Task: estimate the CCSD(T)//ωB97X-D3(BJ) result for dissociative electron ionisation of an isolated CF2ClBr molecule giving neutral CF2Cl, Br⁺ and 2 outgoing electrons.
Answer: thermochemical threshold energy at 0 K 14.42 eV

Q: What does B2GP-PLYP-D3(BJ)//ωB97X-D3(BJ) give for the loss of Br⁻ from CoBr(CO)2 on gas-phase electron attachment to leave neutral Co(CO)2 (remark: not checked against measurements; the double hybrid and the other functionals disagree; spin-contaminated)?
A: The thermochemical threshold energy at 0 K is -0.77 eV.

Task: estimate the B2GP-PLYP-D3(BJ)//ωB97X-D3(BJ) result for the CoH⁻ + CO⁺ ion-pair channel of gas-phase CoH(CO) under electron impact (remark: not checked against measurements; the double hybrid and the other functionals disagree; a ground state's spin is unsure).
Answer: thermochemical threshold energy at 0 K 15.68 eV

Task: estimate the CCSD(T)//ωB97X-D3(BJ) result for the gas-phase dissociative ionization e⁻ + IO → O⁺ + I + 2 e⁻ (remark: not checked against measurements).
Answer: thermochemical threshold energy at 0 K 15.73 eV